Computed values

At the r2SCAN on r2SCAN+rVV10 geometries level, a surface Hf atom (bonded to H and 6 O; 1.6 Å below the adsorbate-free surface's top heavy atom; one of 2 alike) beside the adsorbed product of the step O-H* + SiH3(NSi2H6) → O-SiH3* + disilazane on hydroxylated m-HfO2(-111) with terminal and bridging OH coverages of 2.3 and 2.3 nm⁻² (adsorbed at a surface density of 0.76 × 10¹⁴ per cm²) (remark: the product may have lower forms) shows a Bader charge of Hf (ground state) of 2.60 e, a Bader charge of Hf (with the core hole, counting its charge) of 2.72 e and a range of the initial-state Hf 4f7/2 shifts over the like atoms (highest less lowest) of 0.13 eV.